crystal  case  method  remark  Fermi level above the amorphous Si₃N₄ VBM at which charge states 0 and -2 have equal formation energy [eV]
C on the Si site near the interface of SiO₂ on Si₃N₄  site with 1 N and 3 O neighbors in amorphous SiO₂, 1.8 Å away from interface 2  HISS  one site in one model; includes a wider rearrangement of the stack; its depth differs with its charge; the same calculation in HSE06 missed its lab check  4.85